| formula | system | method | remark | binding energy offset of the zinc 2p3/2 photoemission peak from the substrate's own peak [eV] |
|---|---|---|---|---|
| bare amorphous InGaZnO4 | surface Zn atom (bonded to 3 O, and to Cl of the adsorbate; 1.7 Å below the adsorbate-free surface's top heavy atom) beside intact adsorbed ZrCl4, coverage 0.86 per nm² | PBEsol ΔSCF on r²SCAN+rVV10 geometries | its lab check passed, but had no case like this; one small patch, and a learned potential made the glass | 0.53 |